DFT results

When tetrakis(tert-butoxo)hafnium adsorbed on a full inhibitor layer of ethanol (bound by EtOH → C2H5O* + ½ H2; 5.7 per nm²), less one molecule per cell, on bare ruthenium(0001) (slab cell with a surface area of 1.57 nm²) is calculated with r²SCAN+rVV10, the d_min(H_molecule–H_inhibitor) is 2.20 Å, the height of the precursor Hf atom above the topmost heavy atom of the undisturbed layer is 3.5 Å and the sum of the Bader net atomic charges over the adsorbed molecule is 0.01 e.